## Li2AgNbO4 [P-6m2], at 4 GPa
DFT (PBEsol) results
dilatation ΔV/V: -5.903 %

## Zr3HfO8 [P4/mmm], under 1.5 GPa
DFT (r2SCAN) results
dilatation ΔV/V: -0.572 %

## W3Mo5N8 [P3m1], at 6 GPa
DFT (r2SCAN) results
dilatation ΔV/V: -1.532 %

## ZrGeO4 [P-4m2], at 12 GPa
DFT (PBEsol) results
dilatation ΔV/V: -5.944 %

## AgLi2CuS2 [P-6m2], under 8 GPa
DFT (PBEsol) results
dilatation ΔV/V: -12.36 %

## SnCdO2 [P4mm], under 1 GPa
rev-vdW-DF2 results
dilatation ΔV/V: -2.574 %

## Al4C2Sn [R3m], under 2 GPa
PBE+D3(BJ) results
dilatation ΔV/V: -2.106 %

## hexagonal nickel selenide, under 7.5 GPa
DFT (r2SCAN) results
dilatation ΔV/V: -5.167 %

## HfZr4O10 [R-3m], under 9 GPa
DFT (PBE) results
dilatation ΔV/V: -3.436 %

## InSbSe3 [R3m], under 2 GPa
DFT (PBEsol) results
dilatation ΔV/V: -3.111 %

## Sn4ZnS5 [I4/mmm], at 4.5 GPa
r²SCAN+rVV10 results
dilatation ΔV/V: -9.070 %

## Ag3AsSe3 [R3c], under 3 GPa
DFT (r2SCAN) results
dilatation ΔV/V: -8.181 %

## Ge2SiC [P3m1], at 0.5 GPa
rev-vdW-DF2 results
dilatation ΔV/V: -0.896 %

## YAl7N8 [P4/mmm], under 1.5 GPa
DFT (PBEsol) results
dilatation ΔV/V: -0.651 %

## LuBiAl2O6 [P4/mmm], at 5 GPa
DFT (PBE) results
dilatation ΔV/V: -2.379 %

## copper monosulfide (CuS) [P4_2/mmc], under 5 GPa
DFT (PBE) results
dilatation ΔV/V: -6.002 %